Calculated properties

Task: estimate the DFT (PBE) result for ScInS2Te [Imm2].
Answer: bulk modulus 12 GPa

Task: estimate the DFT (PBEsol) result for cubic VNiP [#216].
Answer: bulk modulus 180 GPa

Task: estimate the PBEsol+D3 result for cubic RbCdCl₃ [#221] (same cell size and shape as CsCdCl₃).
Answer: bulk modulus 37 GPa

Q: What does DFT (PBE) give for Ca2PbBr6 [P-3m1]?
A: The bulk modulus is 31 GPa.